{"compound": "N₂ on the clean Ta-terminated (0001) surface of θ-TaN", "system": "associative (non-dissociative) adsorption at 1.12 nm⁻²", "method": "RPBE", "remark": "the surface is metastable, as it has a lower form", "min. d(N–Ta), adsorbate N to surface Ta [Å]": 2.13}